Computed values

low-density non-crystalline InGaZnO4 (mass density 5.24 g/cm³), Zn atom (bonded to 4 O; 3.09 Å from the defect) at an O vacancy holding one H (charge -1; as H on metal; the missing O was bonded to 2 Ga and 1 Zn; nearest metals Ga at 1.8 Å, Zn at 2.0 Å, Ga at 2.8 Å, Zn at 3.1 Å and Zn at 3.6 Å) by DFT-r2SCAN (remark: such values missed their lab check; a learned potential made the glass; it may ionize in a larger cell; metals trap two of the electrons, and in HSE06 such forms are almost never as stable as charge +1) => ⁶⁷Zn quadrupolar coupling constant C_Q 37.7 MHz, ηQ 0.59